First-principles data

According to HSE06 on r²SCAN geometries, an O atom (bonded to 2 Ga and 1 Zn; 2.71 Å from the defect) at interstitial H (charge +1; as a hydroxyl; nearest metals Ga at 2.3 Å, Zn at 2.4 Å, Zn at 2.5 Å, Ga at 2.7 Å and Ga at 2.8 Å) in amorphous GaZnO_x (Ga/Zn = 1/1) (remark: such values missed their lab check; a learned potential made the glass) has a C_Q (e²qQ/h) of ¹⁷O of 5.38 MHz.
At the HSE06 on r²SCAN geometries level, an O atom (bonded to 3 In and 1 Zn; 3.33 Å from the defect) at an O vacancy (charge +2; the missing O was bonded to 4 In; nearest metals In at 2.0 Å, In at 2.5 Å, In at 2.9 Å, In at 3.0 Å and Zn at 3.2 Å) in amorphous In-Zn oxide (In:Zn = 5:1) (remark: such values missed their lab check; a learned potential made the glass; includes a lasting rearrangement of the glass; the sign means little, as η is near 1) shows a C_Q (e²qQ/h) of ¹⁷O of -1.71 MHz.
According to LAK on r²SCAN geometries, an O atom (bonded to 2 In and 1 Ga; 3.71 Å from the defect) at interstitial H (charge -1; as H on metal; nearest metals Zn at 1.7 Å, In at 1.8 Å, In at 2.6 Å, In at 3.3 Å and Ga at 3.7 Å) in a-In–Ga–Zn–O with cation ratio In:Ga:Zn = 3:2:1 (remark: such values missed their lab check; a learned potential made the glass; usually not the lowest form at this charge) has a C_Q (e²qQ/h) of ¹⁷O of 5.40 MHz.
At the LAK on r²SCAN geometries level, an O atom (bonded to 1 In and 2 Ga; 2.94 Å from the defect) at interstitial H (charge +1; as a hydroxyl; nearest metals In at 2.5 Å, Ga at 2.6 Å, In at 2.6 Å, Ga at 2.8 Å and In at 2.8 Å) in amorphous In-Ga oxide (In:Ga = 2:1) (remark: such values missed their lab check; a learned potential made the glass) shows a C_Q (e²qQ/h) of ¹⁷O of 6.06 MHz.
According to DFT-r2SCAN, an O atom (bonded to 3 Ga; 3.93 Å from the defect) at interstitial H (charge +1; as a hydroxyl; nearest metals Ga at 2.3 Å, Ga at 2.3 Å, Ga at 2.5 Å, Ga at 3.3 Å and Ga at 3.3 Å) in amorphous GaZnO_x (Ga/Zn = 5/1) (remark: such values missed their lab check; a learned potential made the glass) has a C_Q (e²qQ/h) of ¹⁷O of 5.54 MHz and an electric field gradient asymmetry parameter of 0.40.
At the HSE06 on r²SCAN geometries level, an O atom (bonded to 4 Zn; 2.94 Å from the defect) at an O vacancy (charge 0; the missing O was bonded to 2 In and 2 Zn; nearest metals In at 1.7 Å, Zn at 2.1 Å, Zn at 2.4 Å, In at 2.6 Å and Zn at 3.2 Å) in amorphous In-Zn oxide (In:Zn = 1:2) (remark: such values missed their lab check; a learned potential made the glass; it may ionize in a larger cell) shows a C_Q (e²qQ/h) of ¹⁷O of 2.37 MHz.
At the LAK on r²SCAN geometries level, an O atom (bonded to 3 Ga; 3.63 Å from the defect) at an O vacancy (charge 0; the missing O was bonded to 1 In, 1 Ga and 2 Zn; nearest metals Zn at 1.7 Å, In at 1.7 Å, Zn at 1.8 Å, Ga at 2.4 Å and Ga at 3.6 Å) in a-In–Ga–Zn–O with cation ratio In:Ga:Zn = 1:4:1 (remark: such values missed their lab check; a learned potential made the glass) shows a C_Q (e²qQ/h) of ¹⁷O of 5.98 MHz.
According to HSE06 on r²SCAN geometries, an O atom (bonded to 1 In and 2 Ga; 3.60 Å from the defect) at an O vacancy (charge +2; the missing O was bonded to 2 In and 1 Ga; nearest metals In at 1.6 Å, Ga at 2.6 Å, In at 2.6 Å, Ga at 3.1 Å and Ga at 3.6 Å) in amorphous InGaO_x (In/Ga = 1/2) (remark: such values missed their lab check; a learned potential made the glass; includes a lasting rearrangement of the glass) has a C_Q (e²qQ/h) of ¹⁷O of 5.66 MHz.
According to HSE06 on r²SCAN geometries, an O atom (bonded to 1 In and 2 Ga; 2.89 Å from the defect) at interstitial H (charge -1; as H on metal; nearest metals Ga at 1.5 Å, In at 2.2 Å, Ga at 2.7 Å, Ga at 3.1 Å and Ga at 3.2 Å) in amorphous InGaO_x (In/Ga = 1/5) (remark: such values missed their lab check; a learned potential made the glass; usually not the lowest form at this charge) has a C_Q (e²qQ/h) of ¹⁷O of 5.43 MHz.
At the DFT-r2SCAN level, an O atom (bonded to 3 In and 1 Ga; 3.00 Å from the defect) at an O vacancy (charge +2; the missing O was bonded to 2 In and 1 Ga; nearest metals Ga at 2.0 Å, In at 2.5 Å, In at 3.0 Å, In at 3.2 Å and Ga at 3.4 Å) in amorphous InGaO_x (In/Ga = 3/1) (remark: such values missed their lab check; a learned potential made the glass; includes a lasting rearrangement of the glass) shows a C_Q (e²qQ/h) of ¹⁷O of 2.45 MHz and an electric field gradient asymmetry parameter of 0.28.
At the LAK on r²SCAN geometries level, an O atom (bonded to 1 Ga and 2 Zn; to 1 In, 1 Ga and 2 Zn without the defect; 3.07 Å from the defect) at an O vacancy (charge +2; the missing O was bonded to 2 In and 2 Zn; nearest metals In at 1.8 Å, Zn at 2.0 Å, Zn at 2.3 Å, In at 3.0 Å and Ga at 3.3 Å) in amorphous In-Ga-Zn oxide (In:Ga:Zn = 2:3:1) (remark: such values missed their lab check; a learned potential made the glass) shows a C_Q (e²qQ/h) of ¹⁷O of 3.45 MHz.
At the DFT-r2SCAN level, an O atom (bonded to 2 In and 2 Zn at 1.92 to 2.27 Å) (the higher in coupling of 2 such) in amorphous InZnO_x (In/Zn = 1/1) (sample 7, generated by quenching, no defect introduced) (remark: such values missed their lab check; a learned potential made the glass) shows a C_Q (e²qQ/h) of ¹⁷O of 2.05 MHz and an electric field gradient asymmetry parameter of 0.10.
At the DFT-r2SCAN level, an O atom (bonded to 3 Ga at 1.90 to 1.93 Å) in amorphous-phase Ga2O3 (sample 6, generated by quenching, no defect introduced) (remark: such values missed their lab check; a learned potential made the glass) shows a C_Q (e²qQ/h) of ¹⁷O of 4.78 MHz and an electric field gradient asymmetry parameter of 0.59.
At the DFT-r2SCAN level, an O atom (bonded to 4 In; to 3 In without the defect; 3.19 Å from the defect) at an O vacancy holding one H (charge +1; as H on metal; the missing O was bonded to 3 In; nearest metals In at 2.1 Å, In at 2.2 Å, In at 2.3 Å, In at 3.1 Å and In at 3.2 Å) in amorphous In2O3 (remark: such values missed their lab check; a learned potential made the glass; the sign means little, as η is near 1) shows a C_Q (e²qQ/h) of ¹⁷O of -2.13 MHz and an electric field gradient asymmetry parameter of 0.97.
At the HSE06 on r²SCAN geometries level, an O atom (bonded to 2 Ga and 1 Zn at 1.83 to 1.99 Å) in a-In–Ga–Zn–O with cation ratio In:Ga:Zn = 1:3:2 (sample 8, generated by quenching, no defect introduced) (remark: such values missed their lab check; a learned potential made the glass) shows a C_Q (e²qQ/h) of ¹⁷O of 5.34 MHz.
According to HSE06 on r²SCAN geometries, an O atom (bonded to 1 In, 1 Ga and 1 Zn at 1.84 to 2.10 Å) in a-In–Ga–Zn–O with cation ratio In:Ga:Zn = 1:2:1 (sample 8, generated by quenching, no defect introduced) (remark: such values missed their lab check; a learned potential made the glass) has a C_Q (e²qQ/h) of ¹⁷O of 4.91 MHz.
According to HSE06 on r²SCAN geometries, an O atom (bonded to 4 Zn; 3.88 Å from the defect) at an O vacancy holding one H (charge -1; as H on metal; the missing O was bonded to 3 In and 1 Zn; nearest metals In at 1.6 Å, In at 2.0 Å, Zn at 2.3 Å, In at 2.7 Å and In at 3.6 Å) in amorphous InZnO_x (In/Zn = 1/3) (remark: such values missed their lab check; a learned potential made the glass; it may ionize in a larger cell; metals trap two of the electrons, and in HSE06 such forms are almost never as stable as charge +1) has a C_Q (e²qQ/h) of ¹⁷O of -2.72 MHz.
According to HSE06 on r²SCAN geometries, an O atom (bonded to 3 In and 1 Zn at 1.93 to 2.26 Å) in a-In–Ga–Zn–O with cation ratio In:Ga:Zn = 3:1:1 (sample 5, generated by quenching, no defect introduced) (remark: such values missed their lab check; a learned potential made the glass; the sign means little, as η is near 1) has a C_Q (e²qQ/h) of ¹⁷O of -2.62 MHz.
At the LAK on r²SCAN geometries level, an O atom (bonded to 2 In and 2 Ga; 3.01 Å from the defect) at interstitial H (charge -1; as a hydroxyl; nearest metals Ga at 2.4 Å, Zn at 2.4 Å, In at 2.5 Å, In at 2.8 Å and Ga at 3.3 Å) in amorphous InGaZnO4 (cooled at 3 K/ps) (remark: such values missed their lab check; a learned potential made the glass; it may ionize in a larger cell; metals trap two of the electrons, and in HSE06 such forms are almost never as stable as charge +1; includes a lasting rearrangement of the glass) shows a C_Q (e²qQ/h) of ¹⁷O of 2.53 MHz.
According to HSE06 on r²SCAN geometries, an O atom (bonded to 4 Zn; 2.77 Å from the defect) at an O vacancy holding one H (charge +1; as H on metal; the missing O was bonded to 1 Ga and 3 Zn; nearest metals Ga at 1.7 Å, Zn at 2.2 Å, Zn at 2.3 Å, Zn at 2.6 Å and Zn at 3.4 Å) in amorphous GaZnO_x (Ga/Zn = 1/2) (remark: such values missed their lab check; a learned potential made the glass) has a C_Q (e²qQ/h) of ¹⁷O of -1.84 MHz.
At the DFT-r2SCAN level, an O atom (bonded to 3 In; 3.05 Å from the defect) at interstitial H (charge +1; as a hydroxyl; nearest metals In at 2.8 Å, In at 2.9 Å, In at 2.9 Å, In at 3.0 Å and In at 3.0 Å) in amorphous In-Ga-Zn oxide (In:Ga:Zn = 10:1:1) (remark: such values missed their lab check; a learned potential made the glass; includes a lasting rearrangement of the glass) shows a C_Q (e²qQ/h) of ¹⁷O of 5.05 MHz and an electric field gradient asymmetry parameter of 0.39.
According to HSE06 on r²SCAN geometries, an O atom (bonded to 2 Ga and 1 Zn at 1.84 to 1.97 Å) (the higher in coupling of 2 such) in amorphous GaZnO_x (Ga/Zn = 2/1) (sample 6, generated by quenching, no defect introduced) (remark: such values missed their lab check; a learned potential made the glass) has a C_Q (e²qQ/h) of ¹⁷O of 5.44 MHz.
At the LAK on r²SCAN geometries level, an O atom (bonded to 3 In and 2 Zn; 3.30 Å from the defect) at an O vacancy (charge +2; the missing O was bonded to 3 In and 1 Zn; nearest metals In at 2.0 Å, Zn at 2.4 Å, In at 2.5 Å, In at 2.6 Å and Zn at 3.2 Å) in amorphous InZnO_x (In/Zn = 2/1) (remark: such values missed their lab check; a learned potential made the glass) shows a C_Q (e²qQ/h) of ¹⁷O of -2.23 MHz.
According to LAK on r²SCAN geometries, an O atom (bonded to 1 In, 1 Ga and 2 Zn; 3.26 Å from the defect) at an O vacancy with one H 2.6 Å away (charge -1; as H on metal; the missing O was bonded to 3 In and 1 Zn; the metals nearest to the vacant site are In at 1.8 Å, Zn at 2.3 Å, In at 2.3 Å, In at 2.6 Å and Zn at 2.8 Å) in a-In–Ga–Zn–O with cation ratio In:Ga:Zn = 2:1:3 (remark: such values missed their lab check; a learned potential made the glass; it may ionize in a larger cell; metals trap two of the electrons, and in HSE06 such forms are almost never as stable as charge +1) has a C_Q (e²qQ/h) of ¹⁷O of 2.57 MHz.